bond scission in HCN* yielding CN* + H* on Si-terminated HfSi(210) (axes chosen so that b < c < a) by harmonic transition-state theory on rev-vdW-DF2 (remark: this method missed its lab check on barriers) -> log10 of the rate constant of the forward reaction in s⁻¹ at 200 °C 5.8, log10 of the rate constant of the forward reaction in s⁻¹ at 300 °C 7.2, log10 of the rate constant of the forward reaction in s⁻¹ at 400 °C 8.2, 300 °C reverse rate constant per site at unit coverages, log10(k/s⁻¹) 7.2, log10 γ at 300 °C, γ = reaction probability per gas-surface collision 0.0
amorphous In-Ga-Zn oxide (In:Ga:Zn = 1:3:2), Zn atom (bonded to 4 O; 2.67 Å from the defect) at an O vacancy with one H 2.1 Å away (charge -1; as H on metal; the missing O was bonded to 1 In, 1 Ga and 1 Zn; the metals nearest to the vacant site are Zn at 1.5 Å, Ga at 1.6 Å, In at 2.4 Å, Ga at 3.1 Å and Zn at 3.3 Å) by LAK on r2SCAN geometries (remark: such values missed their lab check; a learned potential made the glass; the structure isn't a minimum in HSE06; metals trap two of the electrons, and in HSE06 such forms are almost never as stable as charge +1) -> ⁶⁷Zn quadrupole coupling C_Q (eQV_zz/h) -12.2 MHz
elementary step SiCl2* → SiCl* + Cl* on the Si-terminated (110) surface of Mo3Si at a preadsorbed Si coverage of 14.8 nm⁻², slab cell with a surface area of 1.35 nm² by optB88-vdW//rev-vdW-DF2 (remark: the same calculation in rev-vdW-DF2 missed its lab check on clean surfaces' barriers; an adsorbed state may be short-lived; the layer has a lower arrangement that the search missed) -> activation barrier relative to the adsorbed reactant 0.52 eV
pristine rutile TiO2(110), C atom (in C5HF6O2; bonded to O and 2 C; one of 2 alike) of reacted hexafluoroacetylacetone (enol) (split into C5HF6O2 (on Ti) and H (on O)), adsorbate coverage of 0.87 per nm² by r2SCAN+rVV10 (remark: other products may be lower) -> C-O bond distance 1.26 Å, shortest C–C bond length 1.39 Å, longest C–C bond length 1.54 Å, height above the topmost non-hydrogen atom of the adsorbate-free surface 1.7 Å
rutile SnO2 (P4_2/mnm), Zn-vacancy pair (Zn_Sn–V_O), charge +1, spin 1/2, about Cs symmetry, nucleus: Zn with 4 O at 1.93 to 2.07 Å, part of the defect, 2.3 Å from the atom with the most spin by r2SCAN on HSE06 geometries -> ⁶⁷Zn electric quadrupole coupling e²qQ/h 26.0 MHz, site spin magnetisation (Voronoi-cell integration) -0.005 electrons
alpha-quartz GeO2, Y-H pair (Y_Ge–H_i), charge 0, C1 symmetry, local vibrational mode: the 2nd highest of 4, a bend or wag of H across its bond to O by PBEsol at r2SCAN's lattice -> harmonic wavenumber for a supercell of 72 lattice sites with single-k-point sampling 1153 cm^-1
reaction Mo(CH2CHCH2)Cp(CO)2(g) + 7 H2(g) → Mo(s) + CH2CCH2(g) + 2 CO(g) + 5 CH4(g) by optB88-vdW//rev-vdW-DF2 (remark: this method missed its lab check, putting depositions too far uphill) -> ΔE_el for the reaction -2.31 eV, free energy of reaction, ΔG_r, at 200 °C and a partial pressure of 1 bar for each gas -2.18 eV, free energy of reaction, ΔG_r, at 300 °C and a partial pressure of 1 bar for each gas -2.33 eV, free energy of reaction, ΔG_r, at 400 °C and a partial pressure of 1 bar for each gas -2.45 eV
surface-hydroxylated m-ZrO2(001) having 7.5 bridging hydroxyls (OH) per nm² and then taking up 3.7 HCl/nm², removal of one surface atom as H2O(g), 1.07 nm² slab cell by HSE06//r2SCAN+rVV10 (remark: not checked against measurements; an upper bound) -> minimum removal energy over the sites sampled, any ligands coming from the surface 1.18 eV
Cu (Fm-3m), ordered alloy formed by replacing 1 out of every 16 Cu atoms with In, neutral Cu15In cell of space group Im-3m, uniaxial tension along [110], other stress components relaxed by RPBE (remark: not checked against measurements; earlier instabilities weren't tested) -> tensile σ_ideal (first true-stress peak) 3.51 GPa, engineering strain corresponding to the ideal tensile strength 6.2 %, change in ideal tensile strength relative to the pure host -20.9 %
bond-breaking step CH3CH2I* → CH3CHI* + hydrogen adatom on iridium (111) with a preadsorbed PF3 density of 2.9 nm⁻², slab cell with a surface area of 1.03 nm² by r2SCAN+rVV10//rev-vdW-DF2 (remark: the same calculation in rev-vdW-DF2 missed its lab check on clean surfaces' barriers; further bonds break past the saddle) -> activation barrier relative to the adsorbed reactant 0.92 eV, difference in gas-referenced transition-state energy between the covered and clean surfaces (covered − clean) 0.16 eV
monoclinic HfO2 (P21/c), Lu on Hf's site next to Zr on Hf's site, charge 0, spin 1/2, about C1 symmetry, nucleus: O with 2 Hf at 2.00 to 2.09 Å and 1 Lu at 2.14 Å, 2.86 Å from the atom with the most spin by HSE -> smallest-magnitude principal value of the ¹⁷O hyperfine tensor -0.07 MHz, intermediate-magnitude principal value of the ¹⁷O hyperfine tensor -0.18 MHz, ¹⁷O principal hyperfine coupling constant (largest in magnitude) -13.0 MHz, core spin-polarisation contribution to A_iso(¹⁷O) 3.44 MHz
reaction of adsorbed WF6 with adsorbed AlH2 to form adsorbed WF5 and AlH2F on W(110) by harmonic transition-state theory on RPBE//rev-vdW-DF2 (remark: the path may rise further; only an estimate, as no saddle converged) -> 300 °C reverse rate constant per site at unit coverages, log10(k/s⁻¹) -13.8
amorphous In-Ga-O with In:Ga = 1:5, O atom (bonded to 3 Ga at 1.86 to 1.96 Å) (the higher in coupling of 2 such), pristine structure from quench run 7 by r²SCAN (remark: such values missed their lab check; a learned potential made the glass) -> ¹⁷O quadrupole coupling C_Q (eQV_zz/h) 6.30 MHz, electric-field-gradient (EFG) asymmetry η 0.04
one Br atom on free-standing monolayer h-BN, four-atom hole around one N (that N and its three neighbours removed) by rev-vdW-DF2 on r2SCAN+rVV10 geometries (remark: r2SCAN+rVV10 missed the one such barrier measured; bonds of the sheet break open; the top is no saddle, but the path's highest minimum; a trap on the path costs more to leave; only between two bound sites, not for getting free; leaving the opening costs more; partly strain, at r2SCAN+rVV10's lattice constant) -> barrier height for translocation through the sheet starting from where it lands 0.00 eV
amorphous In-Ga-O with In:Ga = 2:1, O atom (bonded to 1 In and 2 Ga; to 2 In and 2 Ga without the defect; 2.83 Å from the defect) at an O vacancy (charge +2; the missing O was bonded to 2 In and 1 Ga; nearest metals Ga at 2.6 Å, In at 2.6 Å, In at 2.8 Å, In at 3.2 Å and In at 3.4 Å) by HSE06 on r2SCAN geometries (remark: such values missed their lab check; a learned potential made the glass; includes a lasting rearrangement of the glass) -> ¹⁷O quadrupole coupling C_Q (eQV_zz/h) 5.69 MHz
hydroxylated α-Al2O3(1-102), with 4.1 terminal OH and 4.1 bridging OH per nm², etch step *Al + *OH + HF(g) + HF(g) → *Al-F + HF(g) + H2O(g) (HF turning OH into H2O, with a second HF as the proton's relay), 1.22 nm² cell by RPBE//r2SCAN+rVV10 (remark: not checked against measurements; a higher saddle may lie on the way; a lower path may exist; the saddle covers only a later part of the step; the saddle covers only part of the step) -> backward barrier from the surface-bound products 0.90 eV
dissociation of adsorbed SiH2Cl2 into adsorbed SiH2Cl and adsorbed Cl on the Si-terminated (011) surface of PtSi (b < a < c setting) precovered with 5.1 F per nm², slab cell with a surface area of 1.58 nm² by rev-vdW-DF2 (remark: not checked against measurements; the surface itself rearranges; the layer rearranges into a higher form than its reference, and a lower one may exist) -> ΔE of reaction with adsorbates at infinite separation 0.93 eV
amorphous In-Ga-Zn oxide (In:Ga:Zn = 2:1:3), O atom (bonded to 1 In and 2 Zn; to 1 In and 3 Zn without the defect; 1.97 Å from the defect) at interstitial H (charge -1; as a hydroxyl; nearest metals Zn at 2.5 Å, In at 2.7 Å, Zn at 2.7 Å, Zn at 2.8 Å and In at 3.1 Å) by LAK on r2SCAN geometries (remark: such values missed their lab check; a learned potential made the glass; metals trap two of the electrons, and in HSE06 such forms are almost never as stable as charge +1; includes a lasting rearrangement of the glass) -> ¹⁷O quadrupole coupling C_Q (eQV_zz/h) 3.45 MHz
(0001) surface of β-Si3N4 terminated by F (6.0 nm⁻²) and NH (6.0 nm⁻²), etch step (*N)2SiF2 + CHF3(g) → (*N)SiF3 + *N(CHF2) (CHF3 breaking the Si-N back bond; once the site has reacted with 1 HF; the site also has a dative bond to *NH2), A_cell = 1.50 nm² by r2SCAN+rVV10 -> Si-F distance at the transition state (a bond that the reaction forms) 1.73 Å, N-C distance at the transition state (a bond that the reaction forms) 2.51 Å, scissile F–C bond length in the transition structure 2.23 Å, scissile Si–N bond length in the transition structure 1.97 Å, lower bound on the imaginary frequency of the transition state 243 cm^-1
B3-type ZnO with cation-site occupancies of 25% Na and 25% In, stress-free, Zn24Na12In12O48 SQS supercell, one configuration by r2SCAN+rVV10 (remark: not checked against measurements; a structure has almost no gap, so the k-mesh may be too coarse) -> relative energy with respect to the wurtzite phase 55.3 meV per formula unit
Ge–O bond cleavage in Ge(OH)3-OSiH3 (a cluster model of SiGe oxide) by aqueous HF2⁻, A-type (associative) path, +1 explicit H2O, 1 M etchant by LC-ωPBE-D3(BJ)/SMD//B3LYP-D4 (remark: this method missed its lab check; the change with temperature is unreliable; with so few waters the barrier may be far off) -> log10 k (Eyring, per bond, k in s⁻¹, 80 °C, 1 M etchant) 6.5
H in place of one Rh atom 4.5 Å below the stepped Rh(211) surface, H sits at the side of the vacancy, whose formation is included by RPBE on rescaled rev-vdW-DF2 geometries (remark: the same calculation in rev-vdW-DF2 missed its lab check on pure metals) -> substitutional energy of H in place of Rh (H from ½ H2 gas, Rh to bulk Rh) 1.74 eV
the aqueous cleavage of the Si-N bond of Si(NH2)(OH)2-NHSiH3 (a cluster model of silicon nitride) by H2F3⁻, 3 further explicit waters, etchant at 1 mol/L, associative path by ωB97M-V/SMD//B3LYP-D4 (remark: this method missed its lab check; probably overstates the barrier, as another protonated group would leave first; ωB97M-V's Si-N barriers are far below those from measured etch rates) -> gas-phase electronic energy term in the Gibbs free energy barrier ΔG‡ at 25 °C 109.3 kJ/mol, implicit-solvent correction to the activation free energy at 25 °C -65.2 kJ/mol, zero-point component ΔE_ZPE of the Gibbs activation energy at 25 °C -4.9 kJ/mol, thermal enthalpy term in the activation free energy at 25 °C -2.8 kJ/mol, −TΔS contribution to ΔG‡ at 25 °C 4.4 kJ/mol
an intermediate of the gas-phase ligand exchange Cu(hfac)(vtms) + BH3 → CuH(vtms) + BH2OC(CF3)(CHC(CF3)(O)), singlet, with both the old and the new bonds; hfac: hexafluoroacetylacetonate, vtms: vinyltrimethylsilane, SiC5H12 by ωB97X-D3(BJ) -> r(B–O) for the bond made in the reaction 1.52 Å, Mayer bond order of the new B–O bond made by the reaction 0.76
reaction SiI2N(C(CH3)(NCH3))(CH3)* ⟶ Me-amd* + SiI2* on a NiSi(010) slab terminated by Ni and Si (cell axes ordered b < a < c), Me-amd: N,N'-dimethylacetamidinate by r2SCAN+rVV10//rev-vdW-DF2 (remark: the same calculation in rev-vdW-DF2 missed its lab check) -> activation barrier relative to the adsorbed reactant 1.23 eV
InGaZnO4 (amorphous, quench rate = 3 K/ps), metal with a share of the trapped electrons at interstitial H (charge -1; with two electrons trapped on metals) by r²SCAN (remark: such values missed their lab check; a learned potential made the glass; some sites may ionize in a larger cell; most sites include a lasting rearrangement of the glass; most sites are probably less stable than at charge +1) -> average absolute value of e²qQ/h (C_Q) for ⁶⁷Zn at 6 such sites occupied by zinc 23.4 MHz, smallest absolute ⁶⁷Zn NQCC (C_Q) of 6 sites with Zn in that position 7.7 MHz, max abs(C_Q) of ⁶⁷Zn over 6 sites where the atom is Zn 47.3 MHz, site-to-site variation in the absolute ⁶⁷Zn quadrupole coupling constant C_Q (1σ, 6 zinc sites) 13.1 MHz, arithmetic mean of the unsigned ⁷¹Ga quadrupole couplings C_Q (eQV_zz/h) at 11 such gallium sites 20.2 MHz, lowest absolute value of e²qQ/h (C_Q) for ⁷¹Ga among 11 such sites occupied by gallium 7.3 MHz
zincblende SiC, S-vacancy pair (S_Si–V_Si), most stable configuration on the diffusion path by r²SCAN (remark: not checked against measurements) -> lowest eigenvalue of the elastic dipole tensor in charge state 0 (positive for lattice expansion) -7.3 eV, middle principal value of the elastic dipole tensor P_ij at q = 0 (positive = expands the crystal) -3.2 eV, elastic dipole tensor, max. principal value (q = 0, > 0 for expansion) 2.6 eV
the aqueous cleavage of the Si-N bond of Si(NH2)2(OH)-N(SiH3)2 (a cluster model of silicon nitride) by HF with H3PO4, 3 further explicit waters, etchant at 1 mol/L, its parts already together, associative path by ωB97M-V/C-PCM//B3LYP-D4 (remark: this method missed its lab check; in ωB97M-V/SMD it lies below a neighboring minimum, so is no barrier from that side) -> free energy of the Si–O bond-forming transition state TS1 relative to the isolated reactants at 25 °C 7.5 kJ/mol
GaN, Mn-vacancy pair (Mn_Ga–V_Ga), charge +2, spin 5/2, about Cs symmetry, nucleus: Ga with 4 N at 1.93 to 1.95 Å, 6.11 Å from the atom with the most spin, mean of 2 alike by HSE (remark: a state with opposed spins is lower; the ground state is unsure; the isotropic part lacks core polarization) -> gallium-69 hyperfine parameter along the principal axis of weakest coupling -19.9 MHz, middle principal value of A(⁶⁹Ga) by magnitude -20.3 MHz, gallium-69 hyperfine parameter along the principal axis of strongest coupling -20.7 MHz
complex of one oxygen vacancy and 2 hydrogen atoms near the a-HfO2/a-SiO2 interface, depth in a-HfO2 = 2.0 Å, relative to interface 1 by r²SCAN (remark: one site in one model; the passivant doesn't stay bonded at the defect; the defect moves or rebonds away from this site; an unsure charge correction; the same calculation in HSE06 missed its lab check) -> E(+4/+2) − E_V, with E_V of amorphous HfO2 1.78 eV
(001)-oriented Si with an otherwise Cl-saturated 2×1 surface reconstruction, reaction I* + H* → HI(g) (recombinative desorption) at the two atoms of one dimer (Si-I and Si-H), A_cell = 2.36 nm² by r2SCAN+rVV10 (remark: the saddle may be that of another motion; so low a frequency is only rough) -> lower bound on the imaginary frequency of the transition state 124 cm^-1
7-cation-layer free-standing (100) slab of NaCl-type MgO (Fm-3m), p(3×3), clean surfaces, 1 Ba on Mg sites per 79 Å², dopants one cation layer below the surface by r2SCAN+rVV10 (remark: not checked against measurements) -> layer-resolved mean bond-vector change on doping, cation layer 7 from the dopant side 0.00 Å